Simulation summary

Crystal	Space group	Method	Result
Tl2SrMnF6	Pmmn	r2SCAN+U	average net Bader charge per Tl atom 0.85 e; average net Bader charge per Sr atom 1.70 e; average net Bader charge per Mn atom 1.65 e; average net Bader charge per F atom -0.84 e
tetragonal Co$_{2}$YSiP	I4mm, #107	DFT (r2SCAN)	average net Bader charge per Y atom 1.73 e; average net Bader charge per Co atom -0.34 e; average net Bader charge per Si atom 0.02 e; average net Bader charge per P atom -1.08 e
Pd3Se	Cmcm	DFT (r2SCAN)	average net Bader charge per Pd atom 0.03 e; average net Bader charge per Se atom -0.09 e
hexagonal In$_{2}$Pd$_{4}$YSr	P$\bar{6}$m2, #187	DFT (r2SCAN)	average net Bader charge per Sr atom 1.38 e; average net Bader charge per Y atom 1.77 e; average net Bader charge per Pd atom -0.93 e; average net Bader charge per In atom 0.28 e